At the transition-state theory on HSE06-D3(BJ)//r2SCAN+rVV10 level, the reaction [C5H9O2]* + MoCl5 → Cl* + [C5H9O2]MoCl4 at a full inhibitor layer of pivalic acid (bound by tBuCOOH + NH2* → C5H9O2* + NH3; 3.4 per nm²) on a-Si₃N₄ surface bearing 4.3 NH₂ groups and 4.3 NH groups per nm² (surface cell area 1.16 nm², p = 10 Pa) (remark: not checked against measurements; from a constrained structure, not a true saddle; its edge-sharing tetrahedra may be unusually reactive; one patch of a glass that a learned potential made; the slab has a lower form; with estimated vibrations) shows a log10 of the reactive sticking probability at 400 °C of -44.8.
According to rev-vdW-DF2//r2SCAN+rVV10, the etch step (*O)2(*SiH)SiH + H(g) → (*O)2SiH2 + *SiH• (H• breaking the Si-Si dimer bond; O inserted in two of its back bonds) on Si(100)-(2×1), with one H on each dimer atom (1.18 nm² cell) (remark: not checked against measurements) has a reaction energy from the separated reactants to the product of -1.59 eV.
According to HSE06 on r2SCAN+rVV10 geometries, In- and Ta-codoped o-ZrO₂ (Pca2₁), In at 6.25% and Ta at 6.25% of the cation sublattice (cell relaxed to zero stress, single Zr₂₈In₂Ta₂O₆₄ SQS, all units switched together through Pbcm, oxygen penetrating the cation planes) has a calculated electronic band gap (at the transition state) of 5.28 eV.
According to r2SCAN on r2SCAN+rVV10 geometries, an N atom (bonded to 3 C, and to Hf of the surface) of intact adsorbed NMe3 on hydroxylated (1̄11) surface of monoclinic HfO₂ with 2.3 terminal and 2.3 bridging OH groups per nm² (adsorption density 0.76 nm⁻²) has a Bader charge on N in the ground state of -1.16 e, a Bader charge on core-ionised N, counting the hole's positive charge of -1.15 e and a ΔN_Bader of the adsorbate (core-hole state minus ground state, overestimates charge transfer) of 0.15.
At the LAK on r2SCAN geometries level, an In atom (bonded to 5 O; 3.76 Å from the defect) at an O vacancy (charge +2; the missing O was bonded to 1 In and 2 Ga; nearest metals Ga at 1.9 Å, In at 2.5 Å, Ga at 2.7 Å, In at 3.4 Å and Ga at 3.5 Å) in amorphous In-Ga mixed oxide with a molar In-to-Ga ratio of 1:1 (remark: such values missed their lab check, which had only other elements; a learned potential made the glass; includes a lasting rearrangement of the glass; the sign means little, as η is near 1) shows a QCC C_Q for In-115 of -188 MHz.
According to rev-vdW-DF2, the elementary step CH₃C(CH₂)C(CH₂)CH₂* + * → CH₃C(CH)C(CH₂)CH₂* + H* on Ru(101̄5) (remark: not checked against measurements) has an energy of reaction with all species adsorbed separately of -0.15 eV.
At the LDA level, wurtzite AlN doped with 16.7% Sc on the cation sites (film orientation (0001), biaxial strain 0%, one Al₄₀Sc₈N₄₈ SQS, switching path: uniform, via layered hexagonal) (remark: the same calculation in r2SCAN+rVV10 missed its lab check; real films switch at far lower fields) shows an intrinsic Ec from the steepest slope of the path (forward) of 28.0 MV/cm and an Ec,int from the path's maximum slope, backward direction of 28.1 MV/cm.
At the optB88-vdW//r2SCAN+rVV10 level, (2,4-dimethylpentadienyl)(ethylcyclopentadienyl)ruthenium adsorbed on a full inhibitor layer of 3-hexyne (bound by hexyne → C6H9* + ½ H2; 2.8 per nm²) on pristine (100) surface of TiN (cell footprint 1.78 nm²) (remark: not checked against measurements) shows an energy of molecular adsorption, with negative values meaning bound of -1.05 eV.
At the harmonic transition-state theory on RPBE//rev-vdW-DF2 level, dissociation of adsorbed Mo(OH) into Mo* and OH* on Mo(321) shows a decadic logarithm of the forward rate coefficient in s⁻¹ at 200 °C of 8.7, a decadic logarithm of the forward rate coefficient in s⁻¹ at 300 °C of 9.4, a decadic logarithm of the forward rate coefficient in s⁻¹ at 400 °C of 10.0 and a log10 of the reverse rate constant in s⁻¹ at 300 °C, per site at unit coverages of 6.4.
At the transition-state theory on r2SCAN+rVV10 level, the reaction O-[C6H11]* + HfCl4 → O-HfCl3* + [C6H11]Cl at a full inhibitor layer of 3-hexyne (bound by hexyne + H* → C6H11*; 2.8 per nm²), less one molecule per cell, on Cu₂O(100) with 5.6 bridging OH/nm² (model of native copper oxide) (surface cell area 1.43 nm², p = 10 Pa) (remark: not checked against measurements; a higher saddle may lie on the way; a surface atom is drawn up, over an unknown barrier; an unconfirmed saddle; other bonds change too; with estimated vibrations) shows a log₁₀ of the net reaction rate per surface site (s⁻¹) at 150 °C, side reactions ignored of -30.5, a log₁₀ of the net reaction rate per surface site (s⁻¹) at 250 °C, side reactions ignored of -22.3 and a log₁₀ of the net reaction rate per surface site (s⁻¹) at 350 °C, side reactions ignored of -18.0.
According to PBEsol on rescaled r2SCAN geometries, a suspended 0.95 nm diameter [001]-oriented nanowire of titanium monoaluminide (P4/mmm) (indices of the four-atom cell, 18 atoms per repeat, as Al9Ti9) has a density of states at the Fermi level of 0.990 states/(eV atom).
At the HISS level, N on O's site in amorphous InGaZnO4 (cooled at 270 K/ps) (at an O site originally bonded to Zn at 2.00 Å, Zn at 2.00 Å, In at 2.09 Å, Ga at 2.26 Å, Fermi level at the conduction band minimum, against ½N2 and ½O2) (remark: a learned potential made the glass; not checked against measurements, and a related check on crystals missed; one site in one model) shows a defect formation energy, q = -1 of 3.66 eV.
At the CCSD(T)//PBE0-D3(BJ) level, the gas-phase reaction TiCp2H2 → TiCp2H + H (remark: not checked against measurements) shows a ΔH_diss(298 K) of the bond of 238.7 kJ/mol.
At the HSE06-D3(BJ)//r2SCAN+rVV10 level, the reaction AlH* + F* + SiH4(g) → AlH2* + SiH3F(g) at a top Al atom (originally bonded to 3 F and 3 O) on fluorinated α-phase Al₂O₃(0001) with 10.2 F per square nanometre (1.37 nm² supercell with the surface rebuilt) (remark: not checked against measurements; a state may be metastable; the starting site has a lower form; the surface has many rebuilt forms, and lower ones may exist) shows a reaction energy for uptake of the ligand of 1.54 eV.
At the HSE06 level, an O atom (bonded to 2 Al at 1.74 to 1.79 Å and 1 Ga at 1.92 Å; 0.6 Å into the amorphous Al2O3 from the interface) in a stack of Al2O3 on cation-terminated In0.5Ga0.5As(001) (remark: one small model of the interface; the alloy is an ordered stand-in) shows a net charge on O from ground-state IAO population analysis of -0.86 e.
According to r2SCAN+rVV10 on rev-vdW-DF2 geometries, one Ir atom on a free-standing 1H-TaS₂ sheet with an isolated Ta vacancy (remark: this method missed its lab check; noisy, as this method makes the sheet falsely magnetic) has a binding strength at the deepest site, measured from the isolated atom (positive if bound) of 11.75 eV, a saddle-point energy for passing through, measured from the free-atom limit of -7.03 eV, an energy of the lowest-energy site referenced to the adatom on the pristine sheet of -6.61 eV and a ΔETS for passing through the sheet (ref. adatom on pristine sheet) of -1.89 eV.
According to HSE06, Se-substitutional Te in freestanding ML 1T-ZrSe₂ (remark: such values missed their lab check) has a (2+/0) defect level above the top of the valence band of -0.19 eV, a (2+/0) defect level below the bottom of the conduction band of 1.40 eV and a Fermi-level position of the +2/0 charge-state transition, with the vacuum level as zero of -6.37 eV.
According to r2SCAN+rVV10, Cu adatom on free-standing monolayer 2H-MoSe₂ (remark: such values missed their lab check) has a (+/0) defect level above the top of the valence band of 0.95 eV, a (+/0) defect level below the bottom of the conduction band of 0.62 eV, a Fermi-level position of the +1/0 charge-state transition, with the vacuum level as zero of -4.63 eV, a (0/-) defect level above the top of the valence band of 1.92 eV, a (0/-) defect level below the bottom of the conduction band of -0.35 eV and a Fermi-level position of the 0/-1 charge-state transition, with the vacuum level as zero of -3.66 eV.
At the LC-ωPBE-D3(BJ)/SMD//B3LYP-D4 level, the aqueous cleavage of the Si-N bond of Si(NH2)2F-NH2 (a cluster model of silicon nitride) by HF2⁻ (3 further explicit waters, etchant at 1 mol/L, associative path) (remark: this method missed its lab check; the change with temperature is unreliable; ωB97M-V's Si-N barriers are far below those from measured etch rates) shows a log10 k (Eyring, per bond, k in s⁻¹, 80 °C, 1 M etchant) of 5.3.
At the r2SCAN level, rhodium on the gallium site in β-gallium sesquioxide (C2/m) (charge 0, on the Ga site with 6 O at 1.94 to 2.07 Å, atom: O with 3 Ga at 1.87 to 2.08 Å and 1 Rh at 2.02 Å, 2.0 Å from the defect) shows a ground-state Bader charge of O of -1.20 e and a Bader charge difference Δq of O (defective minus pristine crystal) of 0.11 e.
At the r2SCAN+rVV10 level, one Mo atom on free-standing monolayer 1H-MoS2 with Re in place of one Mo (in its adsorbed configuration) (remark: this method missed its lab check) shows a normal distance to the central plane of the 2D layer of 2.60 Å.
According to RPA@PBEsol//r2SCAN+rVV10, HNMe2 adsorbed on α-quartz SiO2(0001) with 9.7 geminal silanols per nm² (coverage 0.70 × 10¹⁴ cm⁻², molecular state) (remark: the same calculation in CCSD(T)-corrected RPA+rSE missed its lab check) has an E_ads (negative for stable adsorption) of -0.60 eV.
At the CCSD(T)//ωB97X-D3(BJ) level, the gas-phase dissociation GeMe2(NH2)2 → GeMe(NH2)2 + CH3 (remark: not checked against measurements) shows a bond dissociation energy at 0 K of 3.39 eV.
According to PBEsol on HSE06 geometries, the complex formed by an interstitial nitrogen atom and an interstitial nitrogen atom in 4H-carborundum (4H polytype, charge +1, spin 1/2, about C1 symmetry, nucleus: C with 4 Si at 1.79 to 1.90 Å, 2.81 Å from the atom with the most spin) (remark: this charge is never the stable one) has an isotropic ¹³C hyperfine coupling constant of 17.9 MHz, a ¹³C anisotropic hyperfine parameter b (A∥ = a + 2b) of 3.67 MHz and an atomic spin population (Voronoi partitioning) of 0.033 electrons.